Relaxed structures from a DFT study of Sc on Si's site next to interstitial H in SiC (P63mc)

They can include metastable forms and reference structures, such as a clean host or a free molecule. Learned potentials proposed many of the starting structures, and made any amorphous part.

A periodic cell (C80HScSi79), relaxed in HSE06:
161
Lattice="-6.1457 10.6446 0 7.6821 -2.6612 -10.0564 -12.2914 -5.3223 0" pbc="T T T"
Si -1.538 -2.668 -10.05
Si -9.215 0.002 -10.051
Si 6.146 -0.001 -10.055
Si -10.752 2.66 -10.05
Si -1.537 2.658 -10.054
Si 4.607 -2.661 -10.049
Si -3.078 5.323 -10.048
C -6.146 -5.322 -8.17
C -3.078 -5.339 -8.188
C -7.687 -2.659 -8.173
C -4.626 -2.658 -8.188
C 1.55 -2.657 -8.187
C 4.614 -2.658 -8.167
C -9.216 0.001 -8.167
C -6.149 0.001 -8.173
C -3.089 0.004 -8.198
C 0.014 0.007 -8.197
C 3.075 0.003 -8.171
C -10.756 2.66 -8.168
C -7.684 2.66 -8.173
C -4.619 2.662 -8.178
C -1.541 2.656 -8.162
C 1.544 2.668 -8.172
C -6.147 5.307 -8.189
C -3.077 5.32 -8.163
C -0.002 5.32 -8.172
C -1.538 -2.681 -8.135
Si -1.538 -0.88 -7.661
Si -4.618 -0.892 -7.552
Si 1.542 -0.89 -7.552
Si -3.094 1.784 -7.551
Si 0.016 1.789 -7.551
Si -4.613 -6.216 -7.536
Si -3.123 -3.581 -7.547
Si 0.045 -3.579 -7.548
Si -6.156 -3.548 -7.54
Si -7.685 -0.887 -7.541
Si 4.611 -0.887 -7.54
Si -9.219 1.776 -7.54
Si -6.153 1.774 -7.542
Si 3.073 1.777 -7.54
Si -7.685 4.435 -7.544
Si -4.614 4.433 -7.537
Si -1.537 4.436 -7.54
Si 1.538 4.443 -7.542
Si -3.065 7.097 -7.538
Si 0.002 7.094 -7.541
H -1.539 0.508 -6.212
C -1.536 -0.495 -5.805
C -7.681 -6.211 -5.651
C -3.245 -3.642 -5.717
C -6.19 -3.548 -5.65
C -10.748 -0.869 -5.651
C -4.626 -0.896 -5.654
C 1.548 -0.894 -5.655
C -12.285 1.766 -5.65
C -6.152 1.774 -5.65
C -7.685 4.439 -5.654
C -5.984 7.01 -5.716
C -9.23 -3.546 -5.649
C -7.69 -0.887 -5.65
C -9.216 1.778 -5.65
C -3.105 1.807 -5.642
C 0.029 1.818 -5.642
C -10.772 4.404 -5.647
C -4.605 4.421 -5.649
C -1.535 4.438 -5.649
C -3.033 7.098 -5.649
Sc -1.541 -2.553 -5.159
Si -9.207 -5.321 -5.029
Si -6.147 -5.324 -5.031
Si -7.7 -2.66 -5.025
Si -4.647 -2.687 -5.033
Si -10.739 -2.629 -5.023
Si -12.29 0.002 -5.028
Si -9.216 0.011 -5.028
Si -6.162 0.001 -5.027
Si -3.167 0.056 -4.993
Si 0.093 0.062 -4.995
Si -10.758 2.649 -5.027
Si -13.809 2.66 -5.029
Si -7.685 2.668 -5.03
Si -4.627 2.678 -5.023
Si -1.54 2.681 -5.017
Si -9.243 5.309 -5.037
Si -6.133 5.319 -5.035
Si -3.073 5.323 -5.031
Si -4.575 7.96 -5.033
C -9.218 -5.323 -3.145
C -10.753 -2.656 -3.138
C -7.688 -2.659 -3.14
C -4.615 -2.662 -3.142
C -12.292 -0.001 -3.142
C -9.219 0.002 -3.142
C -6.149 0 -3.14
C -3.08 -0.002 -3.132
C 0.005 -0.001 -3.134
C -13.825 2.662 -3.145
C -10.756 2.657 -3.14
C -7.682 2.663 -3.142
C -4.614 2.662 -3.139
C -1.539 2.661 -3.138
C -12.292 5.323 -3.146
C -9.221 5.322 -3.145
C -6.147 5.325 -3.145
C -3.074 5.322 -3.145
C -4.605 7.984 -3.143
C -7.684 7.992 -3.018
Si -10.746 -4.432 -2.507
Si -7.681 -4.436 -2.518
Si -12.291 -1.773 -2.511
Si -9.218 -1.77 -2.509
Si -6.147 -1.777 -2.513
Si -3.072 -1.787 -2.49
Si -13.83 0.888 -2.518
Si -10.754 0.885 -2.512
Si -7.685 0.889 -2.513
Si -4.617 0.892 -2.505
Si -1.537 0.888 -2.51
Si -15.363 3.545 -2.515
Si -12.292 3.549 -2.52
Si -9.22 3.553 -2.518
Si -6.147 3.557 -2.516
Si -3.076 3.551 -2.512
Si -10.753 6.208 -2.514
Si -7.684 6.22 -2.507
Si -4.612 6.21 -2.516
Si -6.147 8.858 -2.492
C -10.753 -4.437 -0.624
C -12.293 -1.776 -0.624
C -9.22 -1.775 -0.618
C -6.148 -1.775 -0.623
C -13.832 0.889 -0.629
C -10.755 0.883 -0.619
C -7.684 0.885 -0.619
C -4.607 0.891 -0.622
C -1.535 0.884 -0.621
C -15.362 3.549 -0.624
C -9.22 3.547 -0.626
C -3.071 3.549 -0.622
C -12.297 3.551 -0.632
C -6.139 3.552 -0.628
C -13.829 6.207 -0.63
C -10.755 6.209 -0.619
C -7.684 6.196 -0.608
C -4.609 6.212 -0.623
C -9.233 8.877 -0.6
C -6.132 8.876 -0.602
Si -10.758 -2.667 -0.005
Si -7.683 -2.668 -0.007
Si -12.3 0 -0.008
Si -6.141 0 -0.006
Si -13.83 2.662 -0.005
Si -10.766 2.665 -0.023
Si -7.673 2.668 -0.022
Si -4.607 2.664 -0.001
Si -15.363 5.321 -0.002
Si -12.294 5.323 -0.007
Si -6.145 5.325 -0.002
Si -3.076 5.325 -0.003
Si -7.683 7.982 -0.008

A periodic cell (C80HScSi79, charge -2), relaxed in HSE06:
161
Lattice="-6.1457 10.6446 0 7.6821 -2.6612 -10.0564 -12.2914 -5.3223 0" pbc="T T T"
Si 4.578 -2.68 -10.04
Si -3.074 5.368 -10.043
H 3.058 -3.534 -9.431
C -6.143 -5.316 -8.17
C -3.075 -5.323 -8.175
C -7.684 -2.654 -8.168
C -4.617 -2.659 -8.171
C -1.548 -2.662 -8.177
C -9.219 -0.002 -8.168
C -6.147 0.001 -8.173
C -3.073 0.002 -8.172
C -0.002 0.007 -8.172
C 3.075 0 -8.173
C -10.743 2.659 -8.166
C -7.682 2.656 -8.168
C -4.612 2.658 -8.171
C -1.53 2.66 -8.167
C 1.535 2.66 -8.173
C -6.147 5.322 -8.178
C 0.001 5.324 -8.171
C 4.653 -2.641 -8.138
C -3.066 5.281 -8.143
C 1.5 -2.638 -7.962
Si -3.074 -3.546 -7.55
Si -3.082 7.105 -7.605
Si -4.611 -6.21 -7.543
Si -6.149 -3.548 -7.544
Si -0.005 -3.541 -7.519
Si -7.681 -0.884 -7.539
Si -4.61 -0.884 -7.544
Si -1.531 -0.89 -7.55
Si 1.529 -0.886 -7.514
Si 4.613 -0.886 -7.536
Si -9.217 1.773 -7.539
Si -6.144 1.773 -7.542
Si -3.07 1.778 -7.547
Si -0.003 1.77 -7.543
Si 3.069 1.769 -7.548
Si -7.678 4.438 -7.549
Si -4.608 4.438 -7.544
Si -1.539 4.43 -7.534
Si 1.531 4.433 -7.546
Si 0.007 7.102 -7.534
C -3.075 -3.55 -5.662
C -9.225 -3.546 -5.659
C -6.149 -3.547 -5.655
C -10.759 -0.89 -5.655
C -4.611 -0.884 -5.653
C -1.53 -0.891 -5.658
C -6.145 1.774 -5.651
C -3.073 1.777 -5.656
C -7.687 4.435 -5.658
C -4.615 4.444 -5.654
C -3.055 7.091 -5.651
C -7.684 -6.203 -5.64
C -7.68 -0.883 -5.648
C 1.537 -0.859 -5.619
C -12.283 1.771 -5.64
C -9.219 1.773 -5.65
C -0.005 1.776 -5.648
C -10.758 4.435 -5.649
C -1.533 4.432 -5.641
C -6.168 7.082 -5.626
Si -4.602 7.98 -5.059
Si -9.22 -5.316 -5.017
Si -6.148 -5.319 -5.023
Si -7.692 -2.663 -5.041
Si -4.605 -2.663 -5.038
Si -1.537 -2.667 -5.027
Si -9.224 -0.003 -5.033
Si -6.144 0.003 -5.005
Si -3.064 -0.002 -5.039
Si 0 0.004 -5.017
Si -10.753 2.661 -5.022
Si -7.681 2.666 -5.034
Si -4.609 2.675 -5.041
Si -1.539 2.662 -5.023
Si 1.532 2.659 -5.03
Si -9.219 5.324 -5.03
Si -6.151 5.321 -5.021
Si -3.071 5.335 -5.034
Si -0.001 5.321 -5.024
Si -1.541 7.979 -5.031
C -7.703 -2.673 -3.174
C -4.595 -2.667 -3.171
C -9.233 -0.007 -3.161
C -3.058 -0.008 -3.17
C -7.682 2.673 -3.162
C -4.608 2.682 -3.174
C -7.678 7.98 -3.15
C -4.608 7.981 -3.152
C -9.218 -5.324 -3.135
C -10.762 -2.665 -3.144
C -12.296 -0.002 -3.139
C -6.144 0 -3.11
C -0.003 0 -3.135
C -13.822 2.666 -3.139
C -10.752 2.663 -3.137
C -1.541 2.657 -3.136
C -12.288 5.328 -3.137
C -9.218 5.325 -3.146
C -6.146 5.319 -3.138
C -3.073 5.325 -3.143
Si -10.756 -4.44 -2.509
Si -7.685 -4.437 -2.505
Si -12.297 -1.778 -2.509
Si -9.22 -1.776 -2.52
Si -6.151 -1.824 -2.531
Si -3.065 -1.777 -2.523
Si -13.831 0.891 -2.513
Si -10.759 0.884 -2.507
Si -7.716 0.905 -2.512
Si -4.565 0.918 -2.53
Si -1.54 0.88 -2.491
Si -15.367 3.543 -2.516
Si -6.143 3.544 -2.517
Si -12.288 3.554 -2.508
Si -9.214 3.554 -2.506
Si -3.074 3.555 -2.508
Si -10.748 6.218 -2.496
Si -7.68 6.209 -2.513
Si -4.609 6.21 -2.517
Si -6.142 8.867 -2.516
C -6.174 -2.031 -0.736
C -7.879 0.996 -0.7
C -4.391 1.042 -0.736
C -9.177 8.85 -0.655
C -10.746 -4.44 -0.619
C -12.295 -1.775 -0.62
C -9.226 -1.777 -0.63
C -13.834 0.904 -0.622
C -10.801 0.885 -0.619
C -1.509 0.875 -0.608
C -15.371 3.532 -0.622
C -6.144 3.547 -0.626
C -12.291 3.555 -0.619
C -9.23 3.581 -0.618
C -3.048 3.598 -0.617
C -13.854 6.163 -0.617
C -10.735 6.208 -0.612
C -7.675 6.207 -0.622
C -4.613 6.209 -0.622
C -6.134 8.868 -0.621
Sc -6.098 -0.025 -0.061
Si -10.755 -2.662 -0.005
Si -7.69 -2.702 -0.021
Si -15.359 0.022 0.001
Si -12.313 0.001 -0.001
Si -9.245 0.016 -0.016
Si -1.54 2.65 -0.004
Si -13.824 2.669 -0.003
Si -10.755 2.664 -0.005
Si -7.707 2.669 -0.013
Si -4.575 2.686 -0.018
Si -18.43 5.322 0.001
Si -15.371 5.3 0.001
Si -12.28 5.335 -0.004
Si -9.224 5.335 0.001
Si -6.148 5.315 -0.005
Si -7.676 7.982 -0.009
Si -4.612 7.976 -0.001

A periodic cell (C80HScSi79), relaxed in DD-r2SCAN (15.1% exact exchange):
161
Lattice="-6.1389 10.6329 0 7.6736 -2.6582 -10.0476 -12.2778 -5.3164 0" pbc="T T T"
Si -1.536 -2.665 -10.041
Si 4.603 -2.658 -10.04
Si -9.205 0.002 -10.042
Si 6.139 -0.001 -10.046
Si -10.74 2.657 -10.041
Si -1.535 2.655 -10.045
Si -3.074 5.317 -10.039
C -6.139 -5.316 -8.163
C -3.074 -5.333 -8.18
C -7.678 -2.656 -8.166
C -4.621 -2.655 -8.181
C 1.548 -2.654 -8.179
C 4.609 -2.655 -8.16
C -9.205 0.001 -8.16
C -6.142 0.001 -8.166
C -3.085 0.004 -8.19
C 0.014 0.008 -8.189
C 3.072 0.003 -8.164
C -10.744 2.656 -8.161
C -7.676 2.657 -8.166
C -4.614 2.659 -8.171
C -1.539 2.654 -8.154
C 1.543 2.665 -8.165
C -6.14 5.302 -8.181
C -3.074 5.314 -8.156
C -0.001 5.315 -8.164
C -1.536 -2.677 -8.127
Si -1.536 -0.879 -7.652
Si -4.608 -6.21 -7.529
Si -3.12 -3.577 -7.539
Si 0.045 -3.575 -7.539
Si -6.15 -3.544 -7.534
Si -7.677 -0.886 -7.534
Si -4.613 -0.891 -7.545
Si 1.54 -0.889 -7.545
Si 4.606 -0.886 -7.533
Si -9.209 1.774 -7.534
Si -6.146 1.772 -7.535
Si -3.091 1.783 -7.545
Si 0.016 1.788 -7.545
Si 3.07 1.775 -7.533
Si -7.676 4.43 -7.538
Si -4.609 4.427 -7.53
Si -1.536 4.432 -7.533
Si 1.536 4.438 -7.535
Si -3.061 7.089 -7.531
Si 0.002 7.086 -7.534
H -1.538 0.498 -6.203
C -1.535 -0.499 -5.797
C -3.242 -3.64 -5.713
C -5.976 7.001 -5.712
C -7.673 -6.204 -5.646
C -9.219 -3.542 -5.644
C -6.183 -3.544 -5.645
C -10.736 -0.869 -5.645
C -7.681 -0.886 -5.644
C -4.62 -0.895 -5.649
C 1.545 -0.893 -5.65
C -12.271 1.764 -5.645
C -9.206 1.776 -5.644
C -6.145 1.772 -5.645
C -3.101 1.805 -5.637
C 0.029 1.815 -5.637
C -10.761 4.399 -5.642
C -7.676 4.433 -5.649
C -4.599 4.415 -5.644
C -1.533 4.433 -5.644
C -3.03 7.09 -5.644
Sc -1.539 -2.554 -5.153
Si -9.196 -5.315 -5.024
Si -6.141 -5.319 -5.027
Si -7.691 -2.657 -5.021
Si -4.641 -2.685 -5.028
Si -10.727 -2.626 -5.018
Si -12.276 0.002 -5.023
Si -9.206 0.011 -5.023
Si -6.155 0.001 -5.022
Si -3.162 0.055 -4.989
Si 0.092 0.061 -4.991
Si -10.746 2.646 -5.022
Si -13.794 2.657 -5.024
Si -7.676 2.665 -5.025
Si -4.621 2.675 -5.018
Si -1.538 2.679 -5.012
Si -9.233 5.303 -5.032
Si -6.125 5.313 -5.031
Si -3.07 5.317 -5.026
Si -4.571 7.951 -5.028
C -9.207 -5.317 -3.142
C -10.741 -2.653 -3.135
C -7.679 -2.656 -3.137
C -4.61 -2.66 -3.139
C -12.278 -0.001 -3.139
C -9.208 0.002 -3.139
C -6.142 0 -3.138
C -3.076 -0.002 -3.13
C 0.005 -0.001 -3.132
C -13.81 2.659 -3.142
C -10.744 2.654 -3.137
C -7.674 2.66 -3.139
C -4.608 2.659 -3.136
C -1.537 2.659 -3.136
C -12.278 5.317 -3.143
C -9.211 5.316 -3.142
C -6.14 5.319 -3.142
C -3.071 5.316 -3.142
C -4.6 7.975 -3.14
C -7.675 7.983 -3.013
Si -10.734 -4.427 -2.504
Si -7.672 -4.431 -2.515
Si -12.277 -1.771 -2.509
Si -9.207 -1.768 -2.506
Si -6.14 -1.775 -2.51
Si -3.068 -1.785 -2.488
Si -13.814 0.887 -2.515
Si -10.742 0.884 -2.51
Si -7.676 0.888 -2.51
Si -4.612 0.891 -2.502
Si -1.535 0.887 -2.507
Si -15.346 3.542 -2.512
Si -12.278 3.545 -2.517
Si -9.209 3.549 -2.515
Si -3.073 3.547 -2.509
Si -6.14 3.552 -2.514
Si -10.741 6.201 -2.512
Si -7.675 6.213 -2.504
Si -4.607 6.203 -2.514
Si -6.141 8.848 -2.49
C -10.741 -4.432 -0.623
C -12.279 -1.774 -0.623
C -9.209 -1.773 -0.617
C -6.141 -1.773 -0.622
C -13.816 0.888 -0.628
C -10.743 0.882 -0.618
C -7.675 0.884 -0.618
C -4.602 0.89 -0.621
C -1.533 0.883 -0.621
C -15.345 3.545 -0.623
C -12.283 3.547 -0.631
C -9.209 3.543 -0.625
C -6.132 3.548 -0.627
C -3.068 3.545 -0.621
C -13.814 6.2 -0.629
C -10.743 6.202 -0.618
C -7.675 6.189 -0.606
C -4.604 6.205 -0.622
C -9.223 8.867 -0.599
C -6.126 8.866 -0.601
Si -10.745 -2.664 -0.004
Si -7.674 -2.665 -0.006
Si -12.286 0.001 -0.008
Si -6.134 0 -0.006
Si -13.815 2.659 -0.004
Si -10.754 2.662 -0.022
Si -7.664 2.665 -0.021
Si -4.602 2.661 -0.001
Si -15.346 5.315 -0.001
Si -12.281 5.318 -0.007
Si -6.138 5.319 -0.001
Si -3.072 5.319 -0.002
Si -7.675 7.973 -0.006

A periodic cell (C80HScSi79, charge -2), relaxed in DD-r2SCAN (15.1% exact exchange):
161
Lattice="-6.1389 10.6329 0 7.6736 -2.6582 -10.0476 -12.2778 -5.3164 0" pbc="T T T"
Si 4.57 -2.678 -10.03
Si -7.668 -2.637 -10.046
Si -7.68 2.637 -10.046
Si -10.737 2.658 -10.046
Si -1.54 2.67 -10.046
Si -3.07 5.364 -10.033
H 3.056 -3.531 -9.42
C -6.135 -5.31 -8.162
C -3.07 -5.317 -8.167
C -7.675 -2.651 -8.161
C -4.611 -2.656 -8.163
C -1.546 -2.659 -8.169
C -9.208 -0.002 -8.161
C -6.14 0.001 -8.165
C -3.07 0.001 -8.165
C -0.002 0.007 -8.165
C 3.072 0 -8.165
C -10.73 2.656 -8.159
C -7.673 2.653 -8.16
C -4.606 2.655 -8.163
C -1.528 2.657 -8.16
C 1.534 2.657 -8.166
C -6.14 5.316 -8.17
C 0.001 5.318 -8.163
C 4.649 -2.638 -8.13
C -3.063 5.274 -8.135
C 1.498 -2.635 -7.956
Si -3.079 7.097 -7.602
Si -4.605 -6.203 -7.536
Si -6.141 -3.544 -7.537
Si -3.07 -3.542 -7.543
Si -0.004 -3.537 -7.513
Si -7.672 -0.884 -7.531
Si -4.605 -0.883 -7.536
Si -1.529 -0.889 -7.542
Si 1.527 -0.886 -7.507
Si 4.609 -0.885 -7.529
Si -9.206 1.771 -7.532
Si -6.136 1.771 -7.535
Si -3.066 1.776 -7.54
Si -0.003 1.768 -7.536
Si 3.066 1.766 -7.541
Si -7.669 4.433 -7.541
Si -4.602 4.432 -7.536
Si -1.537 4.424 -7.527
Si 1.53 4.428 -7.538
Si 0.007 7.094 -7.526
C -9.214 -3.543 -5.653
C -3.071 -3.546 -5.656
C -1.528 -0.89 -5.652
C -3.069 1.774 -5.651
C -7.677 4.43 -5.652
C -7.675 -6.196 -5.635
C -6.142 -3.543 -5.649
C -10.746 -0.889 -5.649
C -7.671 -0.882 -5.642
C -4.605 -0.883 -5.647
C 1.536 -0.859 -5.614
C -12.27 1.769 -5.635
C -9.208 1.771 -5.644
C -6.138 1.771 -5.645
C -0.005 1.773 -5.643
C -10.745 4.43 -5.643
C -4.609 4.439 -5.649
C -1.53 4.427 -5.635
C -6.16 7.074 -5.621
C -3.052 7.083 -5.646
Si -4.596 7.971 -5.052
Si -9.209 -5.311 -5.013
Si -6.141 -5.314 -5.018
Si -7.683 -2.661 -5.035
Si -4.6 -2.66 -5.032
Si -1.534 -2.664 -5.022
Si -12.278 -0.002 -5.019
Si -9.213 -0.003 -5.027
Si -6.136 0.002 -4.999
Si -3.06 -0.003 -5.032
Si 0.001 0.003 -5.012
Si -10.741 2.657 -5.017
Si -7.672 2.663 -5.028
Si -4.603 2.672 -5.035
Si -1.537 2.659 -5.018
Si 1.531 2.656 -5.025
Si -9.208 5.318 -5.025
Si -6.143 5.315 -5.017
Si -3.067 5.33 -5.029
Si -1.539 7.97 -5.026
C -7.693 -2.67 -3.17
C -4.59 -2.664 -3.167
C -9.223 -0.007 -3.158
C -3.054 -0.008 -3.166
C -7.674 2.67 -3.158
C -4.602 2.679 -3.17
C -9.207 -5.318 -3.132
C -10.749 -2.663 -3.141
C -12.282 -0.002 -3.137
C -6.137 0 -3.105
C -0.002 -0.001 -3.132
C -13.807 2.663 -3.136
C -10.74 2.66 -3.134
C -1.539 2.654 -3.133
C -12.274 5.322 -3.134
C -9.207 5.319 -3.143
C -6.139 5.313 -3.135
C -3.069 5.32 -3.14
C -7.669 7.971 -3.147
C -4.603 7.972 -3.148
Si -10.743 -4.435 -2.506
Si -7.676 -4.433 -2.503
Si -12.282 -1.776 -2.507
Si -9.209 -1.774 -2.517
Si -6.143 -1.823 -2.526
Si -3.061 -1.775 -2.52
Si -13.815 0.89 -2.51
Si -10.747 0.883 -2.504
Si -7.708 0.905 -2.507
Si -4.559 0.917 -2.526
Si -1.537 0.879 -2.489
Si -15.349 3.539 -2.513
Si -12.275 3.549 -2.505
Si -6.136 3.54 -2.514
Si -9.203 3.55 -2.504
Si -3.07 3.552 -2.506
Si -10.736 6.211 -2.493
Si -7.671 6.202 -2.51
Si -4.604 6.203 -2.514
Si -6.135 8.857 -2.513
C -6.167 -2.029 -0.735
C -7.871 0.995 -0.699
C -4.386 1.041 -0.735
C -9.166 8.84 -0.654
C -10.734 -4.435 -0.618
C -12.28 -1.773 -0.619
C -9.215 -1.775 -0.629
C -13.818 0.902 -0.621
C -10.789 0.884 -0.618
C -1.507 0.874 -0.607
C -15.353 3.529 -0.621
C -6.137 3.543 -0.626
C -12.277 3.55 -0.618
C -9.22 3.577 -0.617
C -3.044 3.593 -0.617
C -13.838 6.157 -0.616
C -10.723 6.201 -0.611
C -7.666 6.199 -0.621
C -4.607 6.202 -0.621
C -6.126 8.858 -0.62
Sc -6.091 -0.025 -0.061
Si -10.742 -2.659 -0.005
Si -7.68 -2.698 -0.02
Si -12.298 0.001 0
Si -9.233 0.017 -0.015
Si -1.537 2.647 -0.003
Si -13.809 2.666 -0.002
Si -10.743 2.662 -0.004
Si -7.698 2.665 -0.013
Si -4.569 2.682 -0.018
Si -12.266 5.328 -0.004
Si -6.141 5.309 -0.005
Si -7.667 7.973 -0.009
Si -4.606 7.968 0

A periodic cell (C80HScSi79), relaxed in r2SCAN:
161
Lattice="-6.1558 10.6621 0 7.6947 -2.6655 -10.0771 -12.3115 -5.3311 0" pbc="T T T"
Si -1.54 -2.672 -10.071
Si 4.615 -2.665 -10.069
Si -9.23 0.002 -10.072
Si 6.156 -0.001 -10.075
Si -10.769 2.664 -10.07
Si -1.539 2.662 -10.074
Si -3.083 5.332 -10.068
C -6.156 -5.331 -8.187
C -3.083 -5.347 -8.204
C -7.699 -2.663 -8.19
C -4.633 -2.662 -8.205
C -1.541 -2.685 -8.152
C 1.552 -2.662 -8.203
C 4.622 -2.662 -8.184
C -9.231 0.001 -8.184
C -6.159 0.001 -8.19
C -3.093 0.004 -8.215
C 0.013 0.007 -8.214
C 3.08 0.003 -8.188
C -10.773 2.664 -8.185
C -7.697 2.664 -8.19
C -4.627 2.666 -8.195
C -1.543 2.661 -8.179
C 1.547 2.672 -8.189
C -6.157 5.316 -8.205
C -3.082 5.328 -8.18
C -0.001 5.329 -8.188
Si -1.54 -0.883 -7.675
Si -4.621 -6.227 -7.552
Si -6.166 -3.553 -7.556
Si -3.128 -3.586 -7.561
Si 0.044 -3.585 -7.561
Si -7.698 -0.889 -7.556
Si -4.625 -0.893 -7.568
Si 1.544 -0.891 -7.567
Si 4.619 -0.888 -7.555
Si -9.234 1.778 -7.556
Si -6.163 1.777 -7.558
Si -3.099 1.788 -7.567
Si 0.016 1.793 -7.567
Si 3.078 1.78 -7.556
Si -7.697 4.442 -7.56
Si -4.622 4.44 -7.552
Si -1.54 4.444 -7.555
Si 1.541 4.45 -7.557
Si -3.07 7.109 -7.554
Si 0.002 7.105 -7.556
H -1.542 0.5 -6.222
C -1.539 -0.5 -5.815
C -7.694 -6.221 -5.662
C -9.244 -3.551 -5.661
C -6.199 -3.554 -5.662
C -3.25 -3.649 -5.729
C -10.766 -0.871 -5.662
C -7.702 -0.888 -5.661
C -4.633 -0.897 -5.666
C 1.55 -0.895 -5.667
C -12.305 1.769 -5.662
C -9.231 1.781 -5.661
C -6.162 1.777 -5.662
C -3.11 1.81 -5.654
C 0.029 1.82 -5.653
C -10.79 4.412 -5.659
C -7.697 4.445 -5.666
C -4.612 4.428 -5.66
C -1.537 4.446 -5.66
C -5.993 7.02 -5.728
C -3.04 7.109 -5.661
Sc -1.543 -2.559 -5.166
Si -9.222 -5.33 -5.038
Si -6.158 -5.333 -5.041
Si -7.712 -2.664 -5.035
Si -4.652 -2.691 -5.043
Si -10.756 -2.634 -5.033
Si -12.31 0.002 -5.037
Si -9.231 0.011 -5.038
Si -6.172 0.001 -5.036
Si -3.171 0.054 -5.003
Si 0.092 0.06 -5.005
Si -13.833 2.664 -5.039
Si -10.776 2.654 -5.037
Si -7.698 2.672 -5.039
Si -4.634 2.682 -5.033
Si -1.542 2.686 -5.026
Si -9.257 5.318 -5.046
Si -6.143 5.328 -5.045
Si -3.078 5.332 -5.041
Si -4.585 7.974 -5.043
C -9.233 -5.332 -3.151
C -13.848 2.666 -3.152
C -12.312 5.331 -3.152
C -9.236 5.331 -3.151
C -6.157 5.334 -3.151
C -3.079 5.331 -3.151
C -10.77 -2.661 -3.145
C -7.7 -2.664 -3.147
C -4.622 -2.667 -3.149
C -12.312 -0.001 -3.148
C -9.234 0.002 -3.149
C -6.159 0 -3.147
C -3.085 -0.002 -3.139
C 0.005 -0.001 -3.141
C -10.773 2.662 -3.147
C -7.695 2.667 -3.148
C -4.621 2.667 -3.146
C -1.541 2.666 -3.145
C -4.613 7.996 -3.15
C -7.696 8.004 -3.022
Si -10.763 -4.44 -2.512
Si -7.693 -4.444 -2.522
Si -12.311 -1.776 -2.516
Si -9.232 -1.773 -2.514
Si -6.156 -1.78 -2.517
Si -3.077 -1.79 -2.496
Si -13.852 0.89 -2.523
Si -10.772 0.887 -2.518
Si -7.697 0.89 -2.518
Si -4.625 0.894 -2.509
Si -1.539 0.89 -2.515
Si -15.388 3.551 -2.52
Si -12.312 3.555 -2.524
Si -9.235 3.559 -2.523
Si -6.157 3.562 -2.521
Si -3.081 3.557 -2.516
Si -10.771 6.218 -2.519
Si -7.697 6.23 -2.512
Si -4.619 6.22 -2.521
Si -6.158 8.872 -2.498
C -10.77 -4.444 -0.625
C -12.313 -1.778 -0.625
C -9.235 -1.778 -0.619
C -6.158 -1.778 -0.624
C -13.854 0.89 -0.63
C -10.772 0.884 -0.621
C -7.696 0.887 -0.62
C -4.615 0.893 -0.623
C -1.538 0.886 -0.623
C -15.387 3.554 -0.625
C -12.317 3.557 -0.633
C -9.235 3.553 -0.627
C -6.149 3.558 -0.629
C -3.076 3.555 -0.623
C -13.852 6.217 -0.631
C -10.772 6.219 -0.62
C -7.696 6.206 -0.608
C -4.617 6.222 -0.624
C -9.248 8.891 -0.601
C -6.143 8.891 -0.603
Si -10.775 -2.671 -0.004
Si -7.695 -2.672 -0.006
Si -12.32 0.001 -0.007
Si -6.151 0 -0.005
Si -13.853 2.666 -0.004
Si -10.783 2.67 -0.022
Si -7.686 2.672 -0.021
Si -4.615 2.669 -0.001
Si -15.388 5.329 -0.001
Si -12.314 5.332 -0.007
Si -6.155 5.333 -0.001
Si -3.081 5.334 -0.002
Si -7.696 7.995 -0.006
